orthorhombic Bi$_{5}$Sr (space group No. 65)
functional: r2SCAN+rVV10
electrons per atom (filled shells, Bi 6s): 1.9
band centre from the Fermi level (filled shells, Bi 6s): -10.82 eV
electrons per atom (filled shells, Bi 6p): 3.3
band centre from the Fermi level (filled shells, Bi 6p): -2.56 eV

orthorhombic ZnTe$_{2}$O$_{5}$ (space group No. 60)
functional: r2SCAN
bulk modulus: 71 GPa